Simulation summary

optB88-vdW//r2SCAN+rVV10 run on Mo(110) (clean surface), reaction Hf(NMe2)4 → Hf(NMe2)3* + NMe2* (Hf(NMe2)4 = tetrakis(dimethylamido)hafnium) at a full inhibitor layer of butanethiol (bound by BuSH → C4H9S* + ½ H2; 5.9 per nm²), 1.54 nm² surface unit cell (remark: not checked against measurements; a surface atom is drawn up, over an unknown barrier; from a constrained structure, not a true saddle) finished: E_TS relative to the separated reactants = 6.50 eV, E_TS − E_IS, with the adsorbed state as initial state (IS) = 7.30 eV, transition-state energy difference between the inhibited and uninhibited surfaces (inhibited − uninhibited, each at its best site) = 9.25 eV
rev-vdW-DF2//r2SCAN+rVV10 run on Cu(111) (clean surface), reaction [C8H17S]* + Hf(NMe2)4 → NMe2* + [C8H17S]Hf(NMe2)3 (Hf(NMe2)4 = tetrakis(dimethylamido)hafnium) at a full inhibitor layer of 1-octanethiol (bound by OctSH → C8H17S* + ½ H2; 6.1 per nm²), 1.48 nm² surface unit cell (remark: not checked against measurements; a surface atom is drawn up, over an unknown barrier; an inhibitor lifts off the surface, over an unknown barrier; from a constrained structure, not a true saddle) finished: E_TS relative to the separated reactants = 3.37 eV, E_TS − E_IS, with the adsorbed state as initial state (IS) = 3.82 eV
rev-vdW-DF2//r2SCAN+rVV10 run on amorphous HfO₂ with 6.7×10¹⁴ OH/cm², reaction [C6H6N]* + HfI4 → I* + [C6H6N]HfI3 at a full inhibitor layer of aniline (bound by aniline + OH* → C6H6N* + H2O; 4.2 per nm²), less one molecule per cell,, 1.19 nm² surface unit cell (remark: not checked against measurements; from a constrained structure, not a true saddle; one patch of a glass that a learned potential made; the constraint may raise the top) finished: E_TS relative to the separated reactants = 0.42 eV, E_TS − E_IS, with the adsorbed state as initial state (IS) = 0.96 eV
HSE06-D3(BJ)//r2SCAN+rVV10 run on amorphous Al₂O₃ with 7.2×10¹⁴ OH/cm², reaction O-[C3H9Si]* + MoOCl4 → O-MoOCl3* + [C3H9Si]Cl at a full inhibitor layer of (dimethylamino)trimethylsilane (bound by SiMe3(NMe2) + H* → SiC3H9* + C2H7N; 2.7 per nm²), less one molecule per cell,, 1.11 nm² surface unit cell (remark: not checked against measurements; one patch of a glass that a learned potential made; the slab has a lower form) finished: E_TS relative to the separated reactants = 0.11 eV, E_TS − E_IS, with the adsorbed state as initial state (IS) = 1.12 eV, reaction energy from the separated reactants to the adsorbed products = -1.55 eV, ΔE_r for non-interacting reactants going to non-interacting products = -0.82 eV
r2SCAN+rVV10 run on amorphous SiO₂ with 4.1×10¹⁴ OH/cm², reaction O-H* + HfCl4 → O-HfCl3* + HCl at a full inhibitor layer of CF3COOH (bound by CF3COOH + OH* → C2O2F3* + H2O; 3.4 per nm²), 1.45 nm² surface unit cell (remark: not checked against measurements; one patch of a glass that a learned potential made; the slab has a lower form) finished: E_TS relative to the separated reactants = 0.50 eV, E_TS − E_IS, with the adsorbed state as initial state (IS) = 1.27 eV, transition-state energy difference between the inhibited and uninhibited surfaces (inhibited − uninhibited, each at its best site) = 1.23 eV, reaction energy from the separated reactants to the adsorbed products = 0.47 eV, ΔE_r for non-interacting reactants going to non-interacting products = 0.49 eV
rev-vdW-DF2//r2SCAN+rVV10 run on wurtzite-type CoO(0001) surface with a bridging OH coverage of 5.7 nm⁻² (model of the native oxide of Co), reaction aniline → NHPh* + H* (by N-H scission), 1.40 nm² surface unit cell (remark: r2SCAN+rVV10 missed its lab check on barriers; a lower path may exist; this method nearly closes the oxide's gap) finished: E_TS relative to the separated reactants = -0.57 eV
r2SCAN+rVV10 run on Cu2O(100) with 5.6 bridging OH per nm² (a model of copper's native oxide), reaction MoOCl4 → MoOCl3* + Cl*, 1.43 nm² cell (remark: this method missed its lab check on barriers; a spin crossing wasn't calculated) finished: E_TS relative to the separated reactants = -2.28 eV
rev-vdW-DF2//r2SCAN+rVV10 run on Ru(0001) (clean surface), reaction [C2H5O]* + RuCp2 → C5H5* + [C2H5O]Ru(C5H5) (RuCp2 = bis(cyclopentadienyl)ruthenium) at a full inhibitor layer of ethanol (bound by EtOH → C2H5O* + ½ H2; 5.7 per nm²), 1.57 nm² surface unit cell (remark: not checked against measurements; a lower path may exist; from a constrained structure, not a true saddle) finished: E_TS relative to the separated reactants = 3.24 eV
r2SCAN+rVV10 run on organosilicate glass (SiCOH) with CH3/Si = 1/3 (Si₃₀C₁₀O₅₅H₃₀ model), reaction Si-O + HCl → Si-Cl + H-O of one molecule with one Si-O bond, minimum over the sampled bonds of this type (remark: barely checked against measurements; the glass is a bond-switching model; probably about 0.2 eV too low, to judge by coupled cluster on molecules) finished: energy of the activated complex relative to the free gas and the bare glass = 0.76 eV
r2SCAN+rVV10 run on Si(111) with one Cl on each top Si atom, etch step Cl(g) → Cl (on the site's own Si), with the surface's Si-Si and Si-Si (the named bond) parted (the first reaction of Cl• near the Si-Si back bond of (*Si)2SiCl2; once the site has reacted with 1 Cl2), surface unit cell of 1.15 nm² (remark: this method missed its lab check on barriers; an adsorbed atom starts beneath the surface; another bond may react more easily; includes the strain of a crowded layer; semilocal DFT tends to lower or remove radicals' barriers; without the halogen atom's spin-orbit coupling) finished: transition state energy with respect to the separated reactants = -0.11 eV
PBE0-D3(BJ) on r2SCAN+rVV10 geometries run on H-free amorphous silicon oxycarbide with 9 at.% C (Si₄₂C₁₀O₆₄ model), reaction Si-O + H2 → Si-H + H-O of one molecule with one Si-O bond, minimum over the sampled bonds of this type (remark: barely checked against measurements; the glass is a bond-switching model; probably about 0.2 eV too low, to judge by coupled cluster on molecules) finished: energy of the activated complex relative to the free gas and the bare glass = 1.38 eV
optB88-vdW//r2SCAN+rVV10 run on W(110) (clean surface), reaction [C2H5S]* + HfCl4 → Cl* + [C2H5S]HfCl3* at a full inhibitor layer of diethyl sulfide (bound by Et2S → C2H5S* + C2H5*; 2.7 per nm²), 1.48 nm² surface unit cell (remark: not checked against measurements; an unconfirmed saddle) finished: E_TS relative to the separated reactants = -0.53 eV